Computed values

With DFT-HSE06, we obtain for an O vacancy near the interface of amorphous SiO2 on amorphous InGaZnO4 (4.3 Å into the amorphous InGaZnO4 from interface 2, at a site bonded to 4 Zn) (remark: one site in one model; one charge is only metastable; the glass itself may hold the carrier; a nearby site is lower; a lower state of another sort isn't counted; not converged with the cell's size; a lower structure may be missing; this method missed its lab check) an ε_vert(+1→+2) − E_VBM(a-InGaZnO4) of 1.79 eV, a lattice relaxation energy following the vertical +1 → +2 transition of 1.22 eV and a ΔQ between the relaxed geometries of charge states +2 and +1 of 5.8 amu^½ Å.
Calculations on interstitial oxygen near the interface between amorphous Al2O3 and the underlying amorphous InGaZnO4 (host a-InGaZnO4, depth from interface 1: 1.5 Å, bonded neighbors: 1 O at q = +2, 1 Al and 1 Ga at q = -2) with DFT-HSE06 (remark: one site in one model; a metastable level; the glass itself may hold the carrier; includes a wider rearrangement of the stack; not converged with the cell's size; this method missed its lab check; includes rebonding) yield an ε_vert(0→+1) − E_VBM(a-InGaZnO4) of 0.20 eV, a lattice relaxation energy following the vertical 0 → +1 transition of 1.68 eV and a ΔQ between the relaxed geometries of charge states +1 and 0 of 13.3 amu^½ Å.
Calculations on an O vacancy near the interface of amorphous HfO2 on amorphous InGaZnO4 (6.5 Å into the amorphous InGaZnO4 from interface 2, at a site bonded to 1 Ga + 1 In + 1 Zn) with DFT-HSE06 (remark: one site in one model; one charge is only metastable; the glass itself may hold the carrier; a nearby site is lower; a lower state of another sort isn't counted; a lower structure may be missing; this method missed its lab check; includes rebonding) yield an ε_vert(+1→+2) − E_VBM(a-InGaZnO4) of 0.46 eV, a lattice relaxation energy following the vertical +1 → +2 transition of 2.23 eV and a ΔQ between the relaxed geometries of charge states +2 and +1 of 11.1 amu^½ Å.